DFT results

Compound & Space group & System & Method & Surface energy [J/m²] \\
\hline
Cd1 Sn3 Te4(110) surface & P4/mmm, No. 123 & 6.2 Å thin film & MACE-MPA-0 (machine-learned potential) & 0.1 \\